Computed values

| Compound | Symmetry | Case | Theory | Cell volume per atom [A^3/atom] |
|---|---|---|---|---|
| rhombohedral InBGaAl$_{2}$As$_{5}$ | R3m | - | PET-OMAD-S (machine-learned potential) | 22.0 |
| tetragonal GeAs$_{2}$S$_{2}$Te$_{2}$ | I$\bar{4}$m2 | - | MACE-MPA-0 (machine-learned potential) | 23.8 |
| tetragonal Sn$_{2}$MgO$_{3}$ | P4/nmm | - | rev-vdW-DF2 | 17.6 |
| monoclinic Ta$_{3}$W$_{2}$Ru$_{5}$ | P2/m | biaxially strained by +2% in the (001) plane | MACE-MPA-0 (machine-learned potential) | 16.0 |